Simulation summary

1. HfCuZn [P-62m]: r2SCAN+SOC (remark: doubtful: it includes the strain energy of another functional's geometry) energy of formation -0.25 eV/atom
2. SnInZr(001) [Cmcm], film 10.4 angstroms in thickness: DFT (r2SCAN) (remark: doubtful) density of states within about 0.2 eV of the Fermi level 0.434 states/eV per atom